DFT results

compound, space group, system, functional, result
cubic neptunium monoselenide, "Pm-3m, No. 221", -, MS1, V/N 21.6 A^3/atom
rhombohedral Ge6Si3C, "R3m, No. 160", -1.2% biaxial strain in the (0001) plane, GGA-PBEsol, computed bandgap energy 0.00 eV
tetragonal Mn4ZrFe5, "P4/mmm, No. 123", at 6 GPa, PBEsol+SOC, total magnetic moment per atom 1.27 μB/atom
tetragonal Ti3MoRu3Co, "P4mm, No. 99", +3% biaxial strain in the (100) plane, r2SCAN meta-GGA, density of electronic states g(E) within roughly 0.2 eV on either side of the Fermi level 0.466 states/eV per atom; electron spin polarization in an energy window around EF 0.14 %; largest local spin magnetic moment μ_spin 1.708 μ_B
C13H10N4S5, C2, at 2 GPa, rVV10, V/N 11.0 A^3/atom
CoNi3Al4, Pmmm, -, GGA-PBEsol, density of electronic states g(E) within roughly 0.2 eV on either side of the Fermi level 0.495 states/eV per atom
Co8Ni, I4/mmm, -, r2SCAN+rVV10, V/N 10.7 A^3/atom
monoclinic HgMnBr6, "C2/m, No. 12", -, r2SCAN+rVV10, average Br-site bond length (first coordination sphere) 2.463 angstrom